Q: What does r2SCAN meta-GGA give for tin replacing gallium adjacent to magnesium replacing gallium in wurtzite GaN (space group P63mc, #186)?
A: The E(d = 4.5 Å) − E(nearest pair) for q = 0 (lowest found) is 0.14 eV.

Q: What does r²SCAN+rVV10 with HSE06 band edges give for a tellurium-on-zinc antisite defect in BeZn3Te4 (space group P-43m, #215) (in the growth that favours it most)?
A: The defect formation enthalpy with the Fermi energy at midgap is 2.08 eV.

Q: What does r2SCAN meta-GGA give for the (1 1 1) surface plane of RuCaBa2O6 (space group Fm-3m, #225) (terminated by a half layer of Ca, with Ba beneath)?
A: The tensile surface stress τ averaged over in-plane directions is 0.7 N/m.

Task: estimate the r²SCAN with HSE06 band edges result for a sulfur monovacancy in ZnY2S4 (space group Pnma, #62) (site 8d at 0.17 0.52 0.25) (remark: further charges may be stable).
Answer: (+2/0) thermodynamic transition level above the valence band edge 2.01 eV and (+2/0) thermodynamic transition level below the conduction band edge 1.37 eV

Q: What does r²SCAN with HSE06 band edges give for a nitrogen interstitial in VMg2N3 (space group Cmc21, #36) (in the growth that favours it most)?
A: The defect formation enthalpy with the Fermi energy at midgap is 3.38 eV.

Task: estimate the r²SCAN+rVV10 with HSE06 band edges result for interstitial Hg in Hg2BeTe3 (space group Cmc21) (in the growth that favours it most).
Answer: defect formation enthalpy with the Fermi energy at midgap 1.56 eV

Task: estimate the r²SCAN+rVV10 result for the (1 1 0) surface plane of Tl5Te2Cl (space group I4/mcm, #140) (terminated by a half layer of Tl4Te2, with 2 Tl beneath, from the bulk band edges).
Answer: ionisation energy 4.16 eV

Task: estimate the r2SCAN meta-GGA result for the (0 1 0) surface plane of SnTi3C (space group Cmcm, #63) (Sn-terminated, with 2 Ti beneath).
Answer: tensile surface stress τ averaged over in-plane directions 2.3 N/m

Task: estimate the r²SCAN+U result for the (0001) surface plane of PdMnTeO6 (space group P-31c, #163) (terminated by a half layer of Mn, with 3 O beneath).
Answer: tensile surface stress τ averaged over in-plane directions -2.3 N/m

Q: What does r2SCAN meta-GGA give for the (0 1 0) surface plane of SnAg3 (space group Imm2, #44) (AgSn-terminated, with Ag beneath and, on the other side, Ag-terminated, with Ag beneath)?
A: The mean surface energy γ is 0.75 J/m^2 and the mean surface stress (f_xx + f_yy)/2 (tension positive) is 1.9 N/m.

Task: estimate the r2SCAN meta-GGA result for the (0 0 1) surface plane of VSr2N3 (space group C2/c, #15) (N-terminated, with Sr beneath, from the bulk band edges).
Answer: electron affinity χ 2.25 eV

Q: What does r²SCAN+rVV10 give for the (1 1 -1) surface plane of SnCdSbP (space group Cc, #9) (terminated by a half layer of Sb, with Cd beneath, from the bulk band edges)?
A: The electron affinity χ is 4.56 eV.

Task: estimate the HSE06 hybrid DFT result for the (1 0 1) surface plane of InCu2O4 (space group I41/a, #88) (O-terminated, with O and 3 Cu beneath, from the bulk band edges).
Answer: electron affinity χ 6.52 eV

Q: What does r²SCAN+rVV10 give for In2Se2S (space group C2/m)?
A: The layer height h from lowest to highest nucleus is 7.60 Å, the bulk layer spacing d is 10.05 Å and the minimum interatomic separation between neighbouring layers is 3.82 Å.

Task: estimate the r²SCAN+rVV10 result for Ba2PdSi (space group R3m).
Answer: bulk layer spacing d 8.86 Å and minimum interatomic separation between neighbouring layers 5.26 Å

Task: estimate the r2SCAN meta-GGA result for the (10-10) surface plane of BaSiF6 (space group R-3m, #166) (terminated by F (out of 3 F), with 2 F (out of 3 F) and BaSi beneath, from the bulk band edges).
Answer: electron affinity χ 0.57 eV